First-principles data

We ran derived from the RPA on the volume (on r²SCAN's orbitals) on P$_{2}$Th (space group Pnma) and found that its mass of Th per volume by the RPA is 5.95 g/cm³.
We ran derived from the RPA on the volume (on r²SCAN's orbitals) on Th3P4-type As$_{4}$Th$_{3}$ and found that its mass of Th per volume by the RPA is 6.62 g/cm³.
When B$_{4}$Th (space group P4/mbm) is calculated with derived from the RPA on the volume (on r²SCAN's orbitals), the mass of Th per volume by the RPA is 7.16 g/cm³.
We ran derived from the RPA on the volume (on r²SCAN's orbitals) on Bi$_{2}$N$_{2}$Th$_{3}$ (space group C2/m) and found that its mass of Th per volume by the RPA is 6.55 g/cm³.
When CS$_{3}$Th$_{4}$ (space group Cmmm) is calculated with derived from the RPA on the volume (on r²SCAN's orbitals), the mass of Th per volume by the RPA is 8.70 g/cm³.
When ThRuSi3 (space group I4mm) is calculated with derived from the RPA on the volume (on r²SCAN's orbitals), the mass of Th per volume by the RPA is 4.36 g/cm³.